Calculated properties

HSE06 gives the (11-20) surface plane of Mg4Pt2InAl (P-6m2, No. 187) (6.7 Å film) a calculated band gap Eg of 0.00 eV.